Calculated properties

Np2N3 [#206], Mössbauer hyperfine parameters of 237Np | r²SCAN | site-averaged isomer shift δIS (rel. to NpAl2) -19 mm/s
NiNp3O10 [#2], Mössbauer hyperfine parameters of 237Np | r²SCAN | site-averaged isomer shift δIS (rel. to NpAl2) -52 mm/s